* CsScCl4 (cesium scandium chloride) (P42/nmc, no. 137), (001) plane strained biaxially by +1%: GGA-PBEsol lattice constant a 7.211 Å, lattice constant c 8.757 Å, density 2.332 g/cm³, mean distance to the nearest neighbour 2.524 Å, shortest distance from Cl to its first shell of neighbours 2.323 Å, longest distance from Cl to its first shell of neighbours 2.323 Å
* Sc3Y2N5 (scandium yttrium nitride) (I4/mmm, no. 139), in the Sc3In2N5 lattice: optB86b-vdW density of states within about 0.2 eV of the Fermi level 0.025 states/eV per atom